Simulation summary

Task: estimate the B3LYP result for monoclinic TaNi3.
Answer: heat of formation -0.36 eV per atom

Task: estimate the PBE0 result for cubic nickel diselenide (remark: in its own antiferromagnetic order).
Answer: magnetization M 0.00 Bohr magnetons per atom